Simulation summary

Calculations on the aqueous oxidation of the Si-Si bond of SiHF2-SiH3 (a cluster model of silicon) by HO2⁻ (3 further explicit waters, etchant at 1 mol/L, a second alternative to the lowest path found, multistep oxidation) with r2SCAN-D4/SMD//B3LYP-D4 (remark: this method missed its lab check; rough, as a constrained structure stands in for a saddle) yield an effective activation Gibbs energy at 25 °C (maximum rise above the lowest preceding minimum, reactants included) of 60.4 kJ mol⁻¹. Calculations on the acid hydrolysis of the Si–Cl bond in SiH(SiH<sub>3</sub>)<sub>2</sub>–Cl (a cluster model of halogen-etched silicon) by H<sub>3</sub>O⁺ in aqueous solution (direct mechanism with no adduct intermediate, 3 additional explicit waters, etchant concentration 1 mol/L) with DLPNO-CCSD(T)/CBS//B3LYP-D4 plus ωB97M-V/SMD solvation (remark: this method missed its lab check; probably too high, as the hydronium must stay beside the bond) yield an effective activation Gibbs energy at 25 °C (maximum rise above the lowest preceding minimum, reactants included) of 113.1 kJ mol⁻¹ and a log10 of the reaction rate per bond in 1/s from the Eyring equation at 25 °C with 1 M etchant of -7.0. With r2SCAN-D4/SMD//B3LYP-D4, we obtain for wet-chemical Ge-Si bond oxidation in SiGe (Ge(SiH<sub>3</sub>)(OH)<sub>2</sub>-SiH<sub>3</sub> cluster) by aqueous H<sub>2</sub>O<sub>2</sub> containing HF (extra explicit H2O: 3, etchant: 1 M and preassociated, oxidation: multistep) (remark: this method missed its lab check; ωB97M-V's barriers for Ge and SiGe are far above those from measured etch rates) an effective activation Gibbs energy at 25 °C (maximum rise above the lowest preceding minimum, reactants included) of 51.0 kJ mol⁻¹ and a base-10 logarithm of the per-bond Eyring rate in s⁻¹ at 25 °C and a pre-associated etchant concentration of 1 mol L⁻¹ of 3.9. Calculations on the NH<sub>3</sub>-facilitated splitting of the Si–N linkage of Si(OH)<sub>3</sub>-N(SiH<sub>3</sub>)<sub>2</sub> (a molecular model of silicon nitride) by water in aqueous media (extra explicit waters: 3, etchant: 1 M, mechanism: associative, path: alternative to the lowest found) with ωB97M-V/C-PCM//B3LYP-D4 (remark: this method missed its lab check; ωB97M-V's Si-N barriers are far below those from measured etch rates) yield an effective activation Gibbs energy at 25 °C (maximum rise above the lowest preceding minimum, reactants included) of 89.4 kJ mol⁻¹. With ωB97M-V/C-PCM//B3LYP-D4, we obtain for the cleavage of the Si–O bond by aqueous F⁻ in the Si(OSiH<sub>3</sub>)<sub>3</sub>-OH cluster model of SiO<sub>2</sub> (associative attack at 1 molar etchant, with 3 more water molecules included explicitly) (remark: this method missed its lab check) an effective activation Gibbs energy at 25 °C (maximum rise above the lowest preceding minimum, reactants included) of 93.7 kJ mol⁻¹ and a log10 of the reaction rate per bond in 1/s from the Eyring equation at 25 °C with 1 M etchant of -3.6. With PBE0-D3(BJ)/SMD//B3LYP-D4, we obtain for Sc-O bond breaking by HF<sub>2</sub>⁻(aq) in Sc<sub>2</sub>O<sub>3</sub> modeled as a Sc(OH)<sub>2</sub>(H<sub>2</sub>O)-OSc(OH)<sub>2</sub>(H<sub>2</sub>O) cluster (with 3 more explicit water molecules and 1 mol dm⁻³ etchant, entering group attaches to the metal first, not the most favourable route found) (remark: this method missed its lab check; the metal has fewer neighbors than in many solids, so may react far more easily than its film; the metal may hold too few waters; ωB97M-V's barriers on metals are below measured ones; forms with a further bridge, which can be much lower, were left out) an effective activation Gibbs energy at 25 °C (maximum rise above the lowest preceding minimum, reactants included) of 46.8 kJ mol⁻¹. Calculations on the aqueous cleavage of the Si-N bond of Si(NH2)(OH)2-NHSiH3 (a cluster model of silicon nitride) by HF with H3O⁺ (3 further explicit waters, etchant at 1 mol/L, its parts already together, associative path) with ωB97M-V/SMD//B3LYP-D4 (remark: this method missed its lab check; probably overstates the barrier, as another protonated group would leave first; rough, as its top isn't a saddle; ωB97M-V's Si-N barriers are far below those from measured etch rates) yield an effective activation Gibbs energy at 25 °C (maximum rise above the lowest preceding minimum, reactants included) of 23.6 kJ mol⁻¹ and a base-10 logarithm of the per-bond Eyring rate in s⁻¹ at 25 °C and a pre-associated etchant concentration of 1 mol L⁻¹ of 8.7. Calculations on Ge–F bond cleavage in Ge(OH)<sub>3</sub>-F via acid hydrolysis with H<sub>3</sub>O⁺ in water (extra explicit waters: 3, etchant: 1 M, mechanism: associative, path: alternative to the lowest found) with PBE0-D3(BJ)/SMD//B3LYP-D4 (remark: this method missed its lab check; probably too high, as the hydronium must stay beside the bond) yield an effective activation Gibbs energy at 25 °C (maximum rise above the lowest preceding minimum, reactants included) of 69.5 kJ mol⁻¹. Calculations on H<sub>3</sub>PO<sub>4</sub>-induced splitting of Si(OSiH<sub>3</sub>)(OH)<sub>2</sub>-OSiH<sub>3</sub> (SiO<sub>2</sub> model cluster) at its Si–O bond with H<sub>3</sub>O⁺ as co-reactant under aqueous conditions (associative mechanism, not the lowest pathway located, 3 additional explicit waters, preformed etchant complex at 1 mol/L) with LC-ωPBE-D3(BJ)/SMD//B3LYP-D4 (remark: this method missed its lab check) yield an effective activation Gibbs energy at 25 °C (maximum rise above the lowest preceding minimum, reactants included) of 66.3 kJ mol⁻¹. With ωB97M-V/C-PCM//B3LYP-D4, we obtain for neutral Ga–P bond hydrolysis in Ga(OH)<sub>2</sub>(H<sub>2</sub>O)–PH<sub>2</sub> (GaP cluster model) in water (pure-water hydrolysis, 6 explicit water molecules added) (remark: this method missed its lab check; the metal has fewer neighbors than in many solids, so may react far more easily than its film; the metal may hold too few waters; ωB97M-V's barriers on metals are below measured ones) an effective activation Gibbs energy at 25 °C (maximum rise above the lowest preceding minimum, reactants included) of 69.8 kJ mol⁻¹ and a base-10 logarithm of the per-bond Eyring rate (s⁻¹) in neat water at 25 °C of 0.6. Calculations on neutral Ge–Si bond hydrolysis in Ge(OH)<sub>3</sub>–SiH<sub>3</sub> (SiGe cluster model) in water (microsolvated by 3 additional waters, in pure water, direct adduct-free channel, not the lowest channel located) with ωB97M-V/SMD//B3LYP-D4 (remark: this method missed its lab check; ωB97M-V's barriers for Ge and SiGe are far above those from measured etch rates) yield an effective activation Gibbs energy at 25 °C (maximum rise above the lowest preceding minimum, reactants included) of 174.4 kJ mol⁻¹. Calculations on the aqueous cleavage of the Si-Si bond of Si(SiH3)F2-SiH3 (a cluster model of silicon) by F⁻ (3 further explicit waters, etchant at 1 mol/L, associative path) with ωB97M-V/C-PCM//B3LYP-D4 (remark: this method missed its lab check) yield an effective activation Gibbs energy at 25 °C (maximum rise above the lowest preceding minimum, reactants included) of 55.6 kJ mol⁻¹ and a log10 of the reaction rate per bond in 1/s from the Eyring equation at 25 °C with 1 M etchant of 3.1. With LC-ωPBE-D3(BJ)/SMD//B3LYP-D4, we obtain for the aqueous cleavage of the Si-O bond of Si(OH)3-OH by HF2⁻ with NH4⁺ (3 further explicit waters, etchant at 1 mol/L, its parts already together, associative path) (remark: this method missed its lab check) an effective activation Gibbs energy at 25 °C (maximum rise above the lowest preceding minimum, reactants included) of 50.5 kJ mol⁻¹ and a base-10 logarithm of the per-bond Eyring rate in s⁻¹ at 25 °C and a pre-associated etchant concentration of 1 mol L⁻¹ of 3.9. Calculations on H<sub>2</sub>O<sub>2</sub>-mediated Ge–O bond scission in the SiGe model cluster GeH<sub>2</sub>(SiH<sub>3</sub>)-OH in water without cleavage of the etchant's O–O bond (associative attack at 1 molar etchant, with 3 more water molecules included explicitly) with PBE0-D3(BJ)/SMD//B3LYP-D4 (remark: this method missed its lab check) yield an effective activation Gibbs energy at 25 °C (maximum rise above the lowest preceding minimum, reactants included) of 85.0 kJ mol⁻¹ and a log10 of the reaction rate per bond in 1/s from the Eyring equation at 25 °C with 1 M etchant of -2.1. Calculations on the cleavage of the Ge–O bond by aqueous F⁻ in the GeF<sub>3</sub>-OGe(OH)<sub>3</sub> cluster model of GeO<sub>2</sub> (associative attack at 1 molar etchant, with 3 more water molecules included explicitly) with LC-ωPBE-D3(BJ)/SMD//B3LYP-D4 (remark: this method missed its lab check) yield an effective activation Gibbs energy at 25 °C (maximum rise above the lowest preceding minimum, reactants included) of 36.5 kJ mol⁻¹ and a log10 of the reaction rate per bond in 1/s from the Eyring equation at 25 °C with 1 M etchant of 6.4. Calculations on HF/H<sub>3</sub>PO<sub>4</sub>-induced Si–O scission in Si(OH)<sub>2</sub>F-OSi(OH)<sub>3</sub> (a cluster mimicking SiO<sub>2</sub>) in aqueous medium (reactants plus 3 explicit H2O, preformed etchant complex conc. 1 M, associative mechanism) with LC-ωPBE-D3(BJ)/SMD//B3LYP-D4 (remark: this method missed its lab check) yield an effective activation Gibbs energy at 25 °C (maximum rise above the lowest preceding minimum, reactants included) of 47.9 kJ mol⁻¹ and a base-10 logarithm of the per-bond Eyring rate in s⁻¹ at 25 °C and a pre-associated etchant concentration of 1 mol L⁻¹ of 4.4. Calculations on aqueous-phase silicon–oxygen bond scission by HF in silicon oxynitride modeled as the Si(NHSiH<sub>3</sub>)(OSiH<sub>3</sub>)(OH)-OSiH<sub>3</sub> cluster (associative attack at 1 molar etchant, with 3 more water molecules included explicitly) with r2SCAN-D4/SMD//B3LYP-D4 (remark: this method missed its lab check) yield an effective activation Gibbs energy at 25 °C (maximum rise above the lowest preceding minimum, reactants included) of 50.3 kJ mol⁻¹ and a log10 of the reaction rate per bond in 1/s from the Eyring equation at 25 °C with 1 M etchant of 4.0. With r2SCAN-D4/SMD//B3LYP-D4, we obtain for the cleavage of the Ge–Si bond by aqueous F⁻ in the Ge(GeH<sub>3</sub>)<sub>2</sub>(OH)-SiH<sub>3</sub> cluster model of SiGe (direct mechanism with no adduct intermediate, 3 additional explicit waters, etchant concentration 1 mol/L) (remark: this method missed its lab check; ωB97M-V's barriers for Ge and SiGe are far above those from measured etch rates) an effective activation Gibbs energy at 25 °C (maximum rise above the lowest preceding minimum, reactants included) of 136.0 kJ mol⁻¹ and a log10 of the reaction rate per bond in 1/s from the Eyring equation at 25 °C with 1 M etchant of -11.0. Calculations on neutral Si–O bond hydrolysis in SiF<sub>3</sub>–OSi(OH)F<sub>2</sub> (SiO<sub>2</sub> cluster model) in water (associative route in pure H₂O, 3 explicit waters in addition to the reactants) with LC-ωPBE-D3(BJ)/SMD//B3LYP-D4 (remark: this method missed its lab check) yield an effective activation Gibbs energy at 25 °C (maximum rise above the lowest preceding minimum, reactants included) of 29.4 kJ mol⁻¹ and a base-10 logarithm of the per-bond Eyring rate (s⁻¹) in neat water at 25 °C of 7.6. With ωB97M-V/SMD//B3LYP-D4, we obtain for the aqueous cleavage of the Si-N bond of Si(NH2)3-NH2 (a cluster model of silicon nitride) by NH2OH (by its O) (associative attack at 1 molar etchant, with 3 more water molecules included explicitly) (remark: this method missed its lab check; ωB97M-V's Si-N barriers are far below those from measured etch rates) an effective activation Gibbs energy at 25 °C (maximum rise above the lowest preceding minimum, reactants included) of 63.3 kJ mol⁻¹, a log10 of the reaction rate per bond in 1/s from the Eyring equation at 25 °C with 1 M etchant of 1.7 and a log10 of the bimolecular Eyring rate constant per bond (L mol⁻¹ s⁻¹, 25 °C, dilute limit) of 1.7. Calculations on Ge–O bond cleavage in Ge(OH)<sub>3</sub>-OGe(OH)<sub>3</sub> (GeO<sub>2</sub> cluster model) by two HF molecules in aqueous solution (reactants plus 3 explicit H2O, preformed etchant complex conc. 1 M, associative mechanism) with PBE0-D3(BJ)/SMD//B3LYP-D4 (remark: this method missed its lab check) yield an effective activation Gibbs energy at 25 °C (maximum rise above the lowest preceding minimum, reactants included) of 35.2 kJ mol⁻¹ and a base-10 logarithm of the per-bond Eyring rate in s⁻¹ at 25 °C and a pre-associated etchant concentration of 1 mol L⁻¹ of 6.6. Calculations on the aqueous cleavage of the Si-O bond of SiF-O at a corner of the cage Si4O6, whose other corners bear H (a cluster model of SiO2) by H3PO4 (associative attack at 1 molar etchant, with 3 more water molecules included explicitly) with LC-ωPBE-D3(BJ)/SMD//B3LYP-D4 (remark: this method missed its lab check) yield an effective activation Gibbs energy at 25 °C (maximum rise above the lowest preceding minimum, reactants included) of 36.7 kJ mol⁻¹ and a log10 of the reaction rate per bond in 1/s from the Eyring equation at 25 °C with 1 M etchant of 6.4. Calculations on the aqueous cleavage of the Ge-H bond of Ge(SiH3)3-H (a cluster model of SiGe) by HF2⁻ (3 further explicit waters, etchant at 1 mol/L, direct path with no adduct) with ωB97M-V/C-PCM//B3LYP-D4 (remark: this method missed its lab check; ωB97M-V's barriers for Ge and SiGe are far above those from measured etch rates) yield an effective activation Gibbs energy at 25 °C (maximum rise above the lowest preceding minimum, reactants included) of 144.9 kJ mol⁻¹ and a log10 of the reaction rate per bond in 1/s from the Eyring equation at 25 °C with 1 M etchant of -12.6. Calculations on Nb-N scission by HF2⁻ at an oxidized Nb nitride surface (aqueous, cluster model NbO(OH)2-NHNbO(OH)2) (3 additional explicit water molecules, 1 M etchant, pathway in which the metal first binds the incoming group) with PBE0-D3(BJ)/SMD//B3LYP-D4 (remark: this method missed its lab check; the metal has fewer neighbors than in many solids, so may react far more easily than its film; the metal may hold too few waters; ωB97M-V's barriers on metals are below measured ones; forms with a further bridge, which can be much lower, were left out) yield an effective activation Gibbs energy at 25 °C (maximum rise above the lowest preceding minimum, reactants included) of 22.1 kJ mol⁻¹ and a log10 of the reaction rate per bond in 1/s from the Eyring equation at 25 °C with 1 M etchant of 8.9.